Computed values

Ta2N (P-3m1), randomly placed Ta vacancies, 6.1 per 100 lattice sites, or 9% of the Ta sites
functional: GGA-PBEsol
typical distance from N to the nearest N: 3.01 Å
typical distance from N to the nearest Ta: 2.11 Å
typical distance from Ta to the nearest Ta: 2.91 Å